Calculated properties

TaRh (No. 123); DFT-PBEsol; density: 15.33 g/cm^3; DOS at the Fermi level: 0.72 per eV per atom
cubic zinc indium sulfide; r2SCAN+rVV10; εs: 13
KPbLaF6 (P-6); DFT-HSE06; theoretical energy band gap: 6.5 eV
AlOI (aluminum oxyiodide) (No. 59); DFT-HSE06; theoretical energy band gap: 3.1 eV